C impurity on an interstitial site at the 35.4° Σ27 (1 4̄ 1)/(1̄1 4̄ 5) asymmetric boundary in bcc Mo, site ranked 36 of 67 from the most stable by a learned potential, 0.79 solute atoms per nm² / r2SCAN + Landauer transport (remark: this method missed its lab check on pure metals' clean boundaries) / additional specific resistance due to the solute 0.039 fΩ m² / specific resistance 0.983 fΩ m² / average reflection probability R for electrons incident from the (1 4̄ 1) grain 54.9 % / average reflection probability R for electrons incident from the (1̄1 4̄ 5) grain 54.2 % / Landauer conductance per unit area 0.5546 ×10¹⁵ S/m²
interstitial O at the asymmetric 53° grain boundary (12 -10 -2 3)/(-4 -6 10 13) in hcp Ru, site ranked 2 of 161 from the most stable by a learned potential, 0.77 solute atoms per nm² / r2SCAN + Landauer transport (remark: this method missed its lab check on pure metals' clean boundaries) / additional specific resistance due to the solute 0.015 fΩ m² / specific resistance 0.802 fΩ m² / average reflection probability of electrons arriving from the (12 -10 -2 3) grain 52.4 % / average reflection probability of electrons arriving from the (-4 -6 10 13) grain 59.5 % / Landauer conductance per unit area 0.6979 ×10¹⁵ S/m²
H_i at the fcc Cu asymmetric Σ75 (3 4̄ 0)/(2 1̄1 10) GB (52.2° misorientation), site ranked 3 of 151 from the most stable by a learned potential, 1.04 solute atoms per nm² / LAK + Landauer transport (remark: the same calculation in r2SCAN missed its lab check on pure metals' clean boundaries; may depend on the cell's size; may not be converged) / additional specific resistance due to the solute 0.003 fΩ m² / specific resistance 0.205 fΩ m² / average reflection probability R 19.3 % / Landauer conductance per unit area 0.9413 ×10¹⁵ S/m²